First-principles data

Calculations on a (100) slab of tetragonal Zr₂Ge [P4/nmm, no. 129] (slab thickness = 9.8 Å) with r2SCAN yield a computed band gap of 0.00 eV. Calculations on tetragonal Ti₂Pt₉Zn [P4/mmm, no. 123] with r2SCAN yield a density of states within about 0.4 eV of the Fermi level of 0.498 states/eV per atom. With HSE06, we obtain for a neutral Al monovacancy in cubic RuAl₁₂ [Im-3, no. 204] (calculated in a cell of 26 atoms) a density of states within about 0.4 eV of the Fermi level of 0.243 states/eV per atom. With r2SCAN+SOC, we obtain for tetragonal Ti₅Ru₄Rh [P4/mmm, no. 123] a density of states within about 0.2 eV of the Fermi level of 0.395 states/eV per atom.